Calculated properties

gaseous Y(SiH3)3, name: tris(silyl)yttrium by ωB97X-D3(BJ) → Y–Si distance (center to ligand) 2.857 Å, Si–Y–Si angle 118 degrees